Relaxed structures from a DFT study of Hf on Al's site next to interstitial N in AlN (P63mc)

They can include metastable forms, forms that only their symmetry keeps from distorting, and reference structures, such as a clean host or a free molecule. Many lattices were held, and may come from another functional. Learned potentials proposed many of the starting structures, and made any amorphous part.

A supercell with the defect (79 Al, 1 Hf and 81 N atoms, charge +1, net moment 1 μB), relaxed in HSE06:
161
Lattice="-12.4285 0 0 6.2142 -5.3817 9.9579 -1.5536 13.4542 0" pbc="T T T"
Al -6.213 1.792 0.003
Al -3.106 1.797 0.003
Al -9.306 1.869 0.008
Al -7.745 4.504 0.007
Al -4.663 4.475 0.01
Al -1.568 4.506 0
Al -12.43 7.169 0
Al -9.3 7.15 0.008
Al -6.206 7.174 0.011
Al -3.128 7.152 0.007
Al -10.831 9.787 0.003
Al -1.596 9.801 0.009
Al -7.755 9.854 0.005
Al -4.668 9.859 0.007
Al -9.257 12.552 0.004
Al -6.212 12.561 0.005
Al -3.164 12.552 -0.001
N -10.607 -0.277 1.676
N -12.487 11.879 1.774
N -7.773 -0.917 1.903
N -4.657 -0.894 1.902
N -1.534 -0.911 1.902
N -6.212 1.779 1.9
N -3.095 1.782 1.902
N -9.256 1.932 1.907
N -0.016 1.867 1.903
N -10.873 4.501 1.902
N -7.726 4.521 1.91
N -4.661 4.467 1.913
N -1.572 4.499 1.897
N -9.295 7.14 1.912
N -3.134 7.133 1.91
N -6.2 7.181 1.919
N -0.003 7.155 1.898
N -1.611 9.741 1.901
N -10.824 9.753 1.897
N -7.756 9.86 1.913
N -4.665 9.865 1.915
Al -7.778 0.906 2.49
Al -4.655 0.898 2.491
Al -1.534 0.901 2.495
Al -6.209 3.572 2.49
Al -3.103 3.579 2.489
Al -9.281 3.683 2.5
Al -0.022 3.652 2.497
Al -10.873 6.285 2.49
Al -7.736 6.288 2.515
Al -4.673 6.253 2.512
Al -1.563 6.279 2.489
Al -9.28 8.915 2.498
Al -3.151 8.903 2.499
Al -0.003 8.935 2.491
Al -6.208 8.966 2.51
Al -10.758 11.497 2.533
Al -7.75 11.658 2.492
Al -4.672 11.662 2.492
Al -10.837 1.245 2.601
Al -1.7 11.472 2.558
N -9.324 -1.8 4.387
N -6.216 -1.784 4.385
N -3.104 -1.784 4.385
N -0.011 -1.806 4.407
N -7.775 0.9 4.39
N -4.658 0.897 4.39
N -1.541 0.899 4.391
N 1.554 0.935 4.429
N -9.322 3.606 4.397
N -6.214 3.576 4.387
N -3.097 3.581 4.387
N 0.001 3.601 4.395
N -7.754 6.287 4.433
N -4.668 6.273 4.431
N -1.551 6.278 4.387
N 1.552 6.283 4.388
N -9.321 8.97 4.39
N -6.212 8.966 4.427
N -3.109 8.964 4.392
N -0.002 8.969 4.392
Al -7.768 -0.888 4.983
Al -4.66 -0.893 4.98
Al -1.558 -0.887 4.994
Al 1.549 -0.889 4.973
Al -9.303 1.815 5.01
Al -6.212 1.785 4.98
Al -3.103 1.788 4.978
Al -0.015 1.815 5.011
Al -7.759 4.473 4.977
Al -4.657 4.456 4.967
Al -1.555 4.488 4.985
Al 1.553 4.495 4.989
Al -9.332 7.18 4.974
Al -6.208 7.178 5.026
Al -3.094 7.174 4.972
Al 0 7.173 4.98
Al -1.553 9.847 5.004
Al -7.78 9.879 4.967
Al -4.646 9.88 4.97
Al 1.55 9.853 4.995
N -6.241 -3.561 6.852
N -3.079 -3.561 6.855
N 0.002 -3.591 6.893
N 3.104 -3.585 6.887
N -7.779 -0.889 6.876
N -4.659 -0.896 6.878
N -1.543 -0.889 6.882
N 1.552 -0.897 6.869
N -6.214 1.785 6.881
N -3.099 1.781 6.875
N 0 1.801 6.895
N 3.105 1.791 6.892
N -4.651 4.445 6.859
N -7.771 4.454 6.866
N -1.551 4.485 6.884
N 1.553 4.488 6.887
N -9.347 7.189 6.863
N -3.078 7.185 6.862
N 0.001 7.179 6.877
N -6.209 7.175 7.018
Al -7.844 6.234 7.404
Al -4.578 6.225 7.392
Al -6.215 9.071 7.398
Al -6.223 -1.77 7.465
Al -3.096 -1.771 7.471
Al 0.003 -1.793 7.473
Al 3.103 -1.789 7.471
Al -7.77 0.9 7.476
Al -4.656 0.898 7.469
Al -1.546 0.899 7.479
Al 1.55 0.893 7.473
Al -6.213 3.575 7.465
Al -3.09 3.565 7.468
Al 0.002 3.591 7.482
Al 3.095 3.576 7.478
Al -1.537 6.276 7.471
Al 1.54 6.28 7.472
Al -3.107 8.974 7.47
Al 0.001 8.968 7.477
Al 3.105 8.978 7.467
N -4.663 -4.27 9.262
N -4.479 6.166 9.285
N 4.49 6.179 9.291
N -1.569 -4.489 9.379
N 1.556 -4.485 9.374
N 4.675 -4.485 9.377
N 0.003 -1.801 9.373
N 3.106 -1.794 9.371
N -6.23 -1.74 9.362
N -3.086 -1.74 9.365
N -4.656 0.912 9.369
N -1.534 0.899 9.373
N 1.545 0.878 9.372
N 4.652 0.91 9.372
N -3.072 3.547 9.366
N -6.215 3.594 9.37
N 0.005 3.581 9.378
N 3.075 3.551 9.371
N -1.521 6.269 9.372
N 1.526 6.272 9.372
Hf -6.188 7.153 9.697
Al -6.228 -3.513 9.954
Al -4.658 -0.877 9.954
